First-principles data

At the HSE06 level, the vacancy-Mg pair (V_O–Mg_Al) in rhombohedral LaAlO3 (R-3c) (remark: a level of Mg_Al–v_O may be missing) shows an association energy (p-type limit, E_F = E_v, energy released on pairing) of -0.05 eV, an association energy (E_F = E_v + E_g/2, energy released on pairing) of 0.44 eV and an association energy (n-type limit, E_F = E_c, energy released on pairing) of 0.11 eV.